DFT results

- non-crystalline InGaZnO4 formed by cooling at 270 kelvin per picosecond, O atom (bonded to 1 In, 1 Ga and 1 Zn; 3.39 Å from the defect) at interstitial H (charge -1; as a hydroxyl; nearest metals Ga at 2.3 Å, Ga at 2.8 Å, In at 3.3 Å, In at 3.3 Å and In at 3.6 Å): HSE06 on r2SCAN geometries (remark: such values missed their lab check; a learned potential made the glass; metals trap two of the electrons, and in HSE06 such forms are almost never as stable as charge +1) quadrupole coupling C_Q of ¹⁷O 4.48 MHz
- amorphous Al2O3 with 7.2 OH/nm², Mo(CO)6 adsorbed on a full inhibitor layer of benzotriazole (bound by benzotriazole + OH* → C6H4N3* + H2O; 3.6 per nm²), less one molecule per cell,, simulation cell cross-section 1.11 nm²: HSE06-D3(BJ)//r2SCAN+rVV10 (remark: not checked against measurements; includes a rearrangement of the surface; one patch of a glass that a learned potential made; the slab has a lower form) molecular adsorption energy (negative if bound) -0.83 eV